First-principles data

Calculations on Ag₄Au₂InSn (space group P3m1) (m/n superlattice, m = 2, n = 2) with DFT (LDA) yield a mean atomic volume of 18.1 Å3/atom. With DFT (PBEsol), we obtain for LaBrClI (space group Pm) (m/n superlattice, m = 1, n = 1) (remark: doubtful) a CBM effective mass of 3.17 m_e. Calculations on orthorhombic PtSi (space group Pnma) with LAK yield a theoretical Eg of 0.00 eV. Measurements on it find a band gap of 0 eV (B31, a metal, no gap). With DFT (PBEsol), we obtain for Fe₂MnPt (space group P6̄m2) a theoretical Eg of 0.00 eV. With DFT (PBEsol), we obtain for Hf₄MnFeIr₂ (space group P4/nmm) (m/n superlattice, m = 2, n = 2) a heat of formation of -0.66 eV per atom. With MACE-MPA-0+D3(BJ) (machine-learned potential), we obtain for ThSnS₃ (space group P2₁/m) a mean atomic volume of 23.9 Å3/atom. Calculations on BaPt₂Ag₂Au (space group Cccm) with DFT (r2SCAN) yield a N(E) within ~0.4 eV of EF of 0.316 states/eV per atom. With BLYP, we obtain for AgAuCu₄ (space group Amm2) (m/n superlattice, m = 1, n = 1) a N(E) within ~0.4 eV of EF of 0.269 states/eV per atom.